When a slab model of the monoclinic HfO2 (011) surface (P21/c, free-standing, 8 cation layers) (substitutional NH on O sites, 3 per side per 37 Å² cell) is calculated with one-shot HSE06 on r2SCAN+rVV10 orbitals and geometries (remark: not checked against measurements), the surface energy γ (mean of both faces, relative to the crystal and free NH3 and H2O at 0 K) is 2.74 J m⁻², the energy above the monoclinic bulk (space group P21/c), with NH3 and H2O referenced to the free molecules at 0 K is 797.6 meV per cation and the surface functionalization energy per O replaced by NH (from the bare film, reactant NH3, byproduct H2O, negative if downhill) is 0.875 eV.
When a slab model of the monoclinic ZrO2 (010) surface (P21/c, free-standing, 6 cation layers) (2 O per face in a 27 Å² surface unit cell, each replaced with 2 F) is calculated with r2SCAN+rVV10 (remark: not checked against measurements), the surface energy γ (mean of both faces, relative to the crystal and free HF and H2O at 0 K) is -1.08 J m⁻², the energy above the monoclinic bulk (space group P21/c), with HF and H2O referenced to the free molecules at 0 K is -300.3 meV per cation, the reaction energy relative to the bare film per O replaced by 2 F, consuming HF and releasing H2O (negative if favorable) is -2.241 eV, the absolute electrostatic potential energy difference between the vacuum regions on either side of the slab is 0.00 eV and the ionisation energy change ΔIE from the bare film (bulk band-edge reference, two-face average) is 0.96 eV.